DFT (LDA) gives the point defect Ge_Si (site 3 of 9) in SnSi₃ [P3m1, No. 156] (site fraction 1/27) a N(E) within ~0.4 eV of EF of 0.122 states/eV per atom.

hybrid DFT (HSE06) gives the neutral point defect V_Ni in NbNiSi [Imma, No. 74] (supercell of 36 atoms) a N(E) within ~0.4 eV of EF of 0.463 states/eV per atom.

DFT (LDA) predicts that the point defect Bi_Se (3-fold site) in Sr₂GeSe₄ [Ama2, No. 40] (site fraction 1/16) has a total spin moment ms of the cell of 0.999 μ_B and a maximum atom-resolved spin moment of 0.420 μ_B.

DFT (r2SCAN) gives the point defect Au_Zn in Cd₃ZnS₃Te [P3m1, No. 156] (site fraction 1/4) (remark: doubtful: the moment doesn't fit the electron count, so bands are partly filled on this k-mesh) a calculated largest Eg near the Fermi energy of 0.814 eV and a calculated energy of the lowest unoccupied state relative to the highest occupied state of 0.000 eV.

HSE03 gives the BaMgPtGe₂ (100) surface [I4̄m2, No. 119] (8.8 Å thick film) a calculated energy gap of 0.00 eV.

HSE12 gives the (001) surface of BaAg2GeS4 [I222] (15.9 Å film) an E_vac − E_CBM of 3.32 eV.

DFT (r2SCAN) predicts that the (10-10) surface of UHg2 [P6/mmm] (8.8 Å film) has a N(E) within ~0.2 eV of EF of 0.824 states/eV per atom, a spin polarisation of the electronic states near the Fermi level of 40.79 % and a maximum atom-resolved spin moment of 3.252 μ_B.

DFT (r2SCAN) predicts that the neutral point defect Bᵢ in HfTiGe [I4/mmm, No. 139] (supercell of 30 atoms) has a largest atomic shift in the host crystal of 0.187 angstrom.

HLE17 gives a nanosheet of CrSCl [P3m1, No. 156] (number of layers: 1) a maximum atom-resolved spin moment of 3.423 μ_B.

DFT-PBEsol gives the HfV₂O₆ (110) surface [C2/m, No. 12] (9.7 Å thick film) a magnetic moment of 0.22 μB per atom.

HSE06@PBE predicts that the (11-20) surface of HgZn2Te3 [P3m1] (8.8 Å film) has a calculated lowest direct bandgap of 1.973 eV.

DFT-PBEsol gives a (110) film of ErPd2Sn (about 9 Å thick, with Y for the outermost Er) (remark: doubtful) a N(E) within ~0.2 eV of EF of 1.449 states/eV per atom and a spin polarisation of the electronic states near the Fermi level of -60.31 %.

DFT-PBEsol gives the point defect S_Sb in Ga₄SnSb₂Se [I4̄2m, No. 121] (site fraction 1/8) (remark: doubtful) a substitutional energy of -0.28 eV.

hybrid DFT (HSE06) predicts that the Cs₂Ge₃Te₅ (010) surface [C2/m, No. 12] (4.3 Å thick film) has an ionization energy of 4.57 eV.

SOGGA predicts that the point defect Sn_Sb in Ca₂Pd₃Sb [P6₃/mmc, No. 194] (site fraction 1/6) has a N(E) within ~0.4 eV of EF of 0.488 states/eV per atom.

DFT (LDA) predicts that FeTa2O6 [C2/m] has a maximum atom-resolved spin moment of 3.588 μ_B. Experiment gives FeTa2O6 (P42/mnm) an ordered moment of 4.08 μB (for Fe).

DFT (r2SCAN) predicts that BaAs [P6̄2m, No. 189] has an atomic volume of 36.3 Å³ per atom.

DFT (r2SCAN) gives the point defect Au_Pd (site 2 of 2) in TiAl3-type TaPd₃ (site fraction 1/27) a unit cell dimension a of 3.893 angstrom, a unit cell dimension c of 8.047 angstrom, an average of the 12 shortest interatomic distances from the doping site of 2.804 angstrom and a volumetric strain based on volume per atom of 0.420 %.

SOGGA11 predicts that MnFePt2Ni12 [P4/mmm] (remark: doubtful: the average over energy may be far from the value at the Fermi level itself, and can even change the other way) has a spin polarisation of the electronic states near the Fermi level of -28.60 %.

r2SCAN+rVV10 gives a nanosheet of ScTeSe₄ [C2/m, No. 12] (number of layers: 1) an E_vac − EF of 6.14 eV.

HSEsol gives the FeCo₃Pd₂ (112̄0) surface [P3m1, No. 156] (5.2 Å thick film) (remark: doubtful: it includes the strain energy of another functional's geometry) a surface energy of 1.91 J m-2.

DFT (r2SCAN) gives a neutral Ag-on-Sn antisite (site 1 of 2) in Ag12GaSn3 [P4/mmm] (32-atom cell) an average nearest-neighbor outward relaxation at the defect site of -0.032 angstrom and a largest atomic shift in the host crystal of 0.055 angstrom.

hybrid DFT (HSE06) predicts that Ge₅S₂Se₂Te [R3m, No. 160] has a calculated largest Eg near the Fermi energy of 0.481 eV and a calculated energy of the lowest unoccupied state relative to the highest occupied state of 0.481 eV.

hybrid DFT (HSE06) gives the Al₂AsSb (112̄0) surface [P3m1, No. 156] (4.2 Å thick film) a calculated energy gap of 2.34 eV.

v2-sregTM predicts that the (110) surface of Sr2AgGa [P4/mmm] (5.4 Å film) has an E_vac − EF of 2.64 eV.

rev-vdW-DF2 predicts that the neutral point defect V_As (site 2 of 5) in Al₆As₅Sb [P3m1, No. 156] (48-site supercell, all Δμ = 0 relative to the elemental phases) (remark: doubtful: it includes the strain energy of another functional's geometry) has a formation energy E_f of 3.56 eV.

hybrid DFT (HSE06) predicts that AuGaS₂ [Cc, No. 9] has an atomic volume of 22.6 Å³ per atom.

HSE12s predicts that WCo2Ni [I-4m2] has a N(E) within ~0.2 eV of EF of 0.333 states/eV per atom, a spin polarisation of the electronic states near the Fermi level of 7.05 % and a maximum atom-resolved spin moment of 2.330 μ_B.

DFT-PBEsol gives the point defect Au_Zn (9-fold site) in Ba₂Zn₂Al [C2/m, No. 12] (site fraction 1/12) a unit cell dimension a of 11.32 angstrom, a b-axis length of 4.897 angstrom, a unit cell dimension c of 11.39 angstrom, an average of the 2 shortest interatomic distances from the doping site of 2.623 angstrom and a volumetric strain based on volume per atom of 0.087 %.

r2SCAN+SOC predicts that the RuPtO₄ (010) surface [P2₁/c, No. 14] (9.0 Å thick film) has an E_vac − EF of 6.35 eV.

DFT (r2SCAN) gives Sc₆Te₃SeS₂ [C2/m, No. 12] a unit cell dimension a of 6.787 angstrom, a b-axis length of 11.77 angstrom, a unit cell dimension c of 6.930 angstrom and a β angle of the conventional unit cell of 109.0 degrees.

r2SCAN+D3(BJ)-ATM gives AuCu₃Al₂ [C2/c, No. 15] a N(E) within ~0.4 eV of EF of 0.205 states/eV per atom.